First-principles data

formula	symmetry	method	remark	excess enthalpy over a mechanical mixture of Cm BeCd₃Te₄ and Cm BeMg₃Te₄ [meV/atom]
CdMg₂BeTe₄	Cm	HSE06	doubtful: it includes the strain energy of another functional's geometry	2.026